rhombohedral AgCrTe<sub>2</sub> (R3m, no. 160), +3% biaxial strain in the (0001) plane, other dimensions held | PBE | mean distance to the nearest neighbour: 2.798 Å | shortest distance from Ag to its first shell of neighbours: 2.768 Å | longest distance from Ag to its first shell of neighbours: 3.109 Å
tetragonal K<sub>2</sub>O<sub>6</sub>TaV (P4/mmm, no. 123), on the lattice of K2TaNbO6 | PBEsol | mean distance to the nearest neighbour: 2.124 Å | mean distance from the V site to its 6 nearest neighbours: 1.971 Å
cubic HfRuSi (F-43m, no. 216), on the lattice of VRuSi | PBEsol | mean distance to the nearest neighbour: 2.450 Å | mean distance from the Hf site to its 4 nearest neighbours: 2.450 Å
rhombohedral Cu<sub>3</sub>Pd<sub>3</sub>Sn<sub>2</sub> (R3m, no. 160), on the lattice of Co3Cu3Sn2 | PBEsol | mean distance to the nearest neighbour: 2.511 Å | mean distance from the Pd site to its 14 nearest neighbours: 2.747 Å